Calculated properties

* zinc-blende Ge$_{0.5}$Si$_{0.5}$ (No. 216), $\mathrm{B_{Ge}}$, ordered structure, -1 charge state, electron-phonon scattering neglected: HSE06 (partly with r2SCAN force constants) + T-matrix and Boltzmann transport (remark: the same calculation in r2SCAN missed its lab check on dopants that give free carriers; the real, disordered material conducts heat much less well) lattice thermal conductivity at 300 K (1e17 defects/cm³) 133 W/(m K), lattice thermal conductivity at 300 K (1e18 defects/cm³) 131 W/(m K), lattice thermal conductivity at 300 K (1e19 defects/cm³) 121 W/(m K), lattice thermal conductivity at 300 K (1e20 defects/cm³) 79.0 W/(m K), lattice thermal conductivity at 300 K (1e21 defects/cm³) 30.9 W/(m K)
* Si(111) with a full layer of H, one on each top Si atom, etch step (*Si)SiBr3 + HF(g) + H2O(g) → *SiH + H2O(g) + SiBr3F(g) (HF breaking the last Si-Si back bond, with H2O as the proton's relay), 1.15 nm² supercell: r2SCAN+rVV10 (remark: this method missed its lab check on barriers; a higher saddle may lie on the way; the saddle covers only a later part of the step) activation barrier (from the adsorbed state) 1.85 eV, transition-state energy (relative to the separated reactants) 1.08 eV
* graphite(0001) slab, one impact of a neutral 5 eV Ar atom, projectile launched 60° from the normal, aimed to miss one top-layer carbon atom by 1.79 Å and another by 1.37 Å, 0 K substrate, depths taken from the highest host atom, negative above it: r2SCAN molecular dynamics (remark: the total energy wasn't well conserved; one trajectory, not a mean) kinetic energy of the slab (at 1.3 fs) 0.00 eV, kinetic energy of the slab (at 15.6 fs) 0.01 eV, kinetic energy of the slab (at 28.6 fs) 0.03 eV, kinetic energy of the slab (at 41.6 fs) 0.08 eV, kinetic energy of the slab (at 57.2 fs) 0.27 eV, kinetic energy of the slab (at 59.8 fs) 0.32 eV
* Au_6 on clean TiC(100), no reaction with the surface: DFT (PBEsol) (remark: the same calculation in r2SCAN+rVV10 missed its lab check) energy of the heaped or upright form less the flat-lying form -0.64 eV
* surface reaction Al(CH$_3$)$_2$BrCl* + ScBr$_2$* ⟶ Al(CH$_3$)BrCl* + Sc(CH$_3$)Br$_2$* on the Al/Sc-terminated Al$_3$Sc(111) slab: harmonic transition-state theory on RPBE//rev-vdW-DF2 (remark: the saddle is only one stage's, and another may be higher; DFT didn't follow the whole path) log10 of the forward rate constant in s⁻¹ (200 °C, per site at unit coverages) 2.2, log10 of the forward rate constant in s⁻¹ (300 °C, per site at unit coverages) 4.1, log10 of the forward rate constant in s⁻¹ (400 °C, per site at unit coverages) 5.4, log10 of the backward rate constant in s⁻¹ (300 °C, per site at unit coverages) 2.2
* gas-phase dissociative ionization e⁻ + TeMeCl → TeMe⁺ + Cl + 2 e⁻: r2SCAN-D4//ωB97X-D3(BJ) (remark: not checked against measurements) thermochemical threshold energy at 0 K 10.94 eV
* wurtzite AlN with 33.3% Gd on the cation sublattice, (0001) film, biaxial strain ε = -1%, one quasi-random cation arrangement in an Al$_{32}$Gd$_{16}$N$_{48}$ cell: r2SCAN+rVV10 density 5.566 g/cm³, effective polar phonon frequency (perpendicular to c) 530 cm-1, effective polar phonon frequency (along c) 459 cm-1
* gaseous WO2(NEtMe)2, name: bis(ethylmethylamido)dioxotungsten: ωB97M-V without VV10//ωB97X-D3(BJ) (remark: not checked against measurements) mean static electronic polarizability 20.7 Å³
* free-standing (110) slab of polar orthorhombic (Pca21) Hf$_{0.5}$Zr$_{0.5}$O$_2$ with 8 cation layers, -1.5% in-plane biaxial strain, no adsorbates, polar axis along [001], Hf and Zr on alternating planes: r2SCAN+rVV10 (remark: the same calculation in HSE06 missed its lab check; the k-mesh can miss a band edge) ionisation energy (from the bulk band edge, mean of both faces) 6.16 eV
* single copper adatom on Ru(0001) whose surface layer is a quarter Pt: transition-state theory on RPBE with r2SCAN+rVV10's prefactor (remark: not checked against measurements; the added element's arrangement is assumed) rate per path of hopping in the easiest direction (25 °C) 2.3e+09 s⁻¹, rate per path of hopping in the easiest direction (100 °C) 8.8e+09 s⁻¹, rate per path of hopping in the easiest direction (250 °C) 4.1e+10 s⁻¹
* Rb$_2$Hg$_7$ (No. 164), geometry optimized at the r²SCAN level: r2SCAN + SOC + Boltzmann transport with a constant mean free path (remark: the same calculation in r2SCAN missed its lab check) ordinary weak-field Hall coefficient at 295 K (negative if electron-like) (field along a) -4.03 ×10⁻¹⁰ m³/C, ordinary weak-field Hall coefficient at 295 K (negative if electron-like) (field along c) 2.39 ×10⁻¹⁰ m³/C, ordinary weak-field Hall coefficient at 295 K (negative if electron-like) (averaged over directions) -1.89 ×10⁻¹⁰ m³/C
* polar orthorhombic (Pca21) ZrO$_2$ with Ba on 6.25% of the cation sites and compensating vacancies on 3.12% of the O sites, (111) film, biaxial strain ε = 0%, one quasi-random cation arrangement in a Zr$_{30}$Ba$_2$O$_{62}$ cell: r2SCAN+rVV10 mean Bader charge of Ba 1.54 e, mean Bader charge of Zr 2.68 e, mean Bader charge of O -1.34 e